DFT results

compound & space group & case & theory & remark & magnetic moment per atom [μB per atom] \\
\hline
FeAuF6 & R-3 & -0.8% biaxial strain in the (10-10) plane & N12-SX & - & 0.38 \\
FeIn & Pm$\bar{3}$m & - & mTASK & - & 1.32 \\
ZrVI$_{6}$ & P$\bar{3}$1m & - & mBJ & not the ground state & 0.38 \\
Mn$_{3}$HgTe$_{4}$ & R3m & - & DFT-LDA & not the ground state & 1.87 \\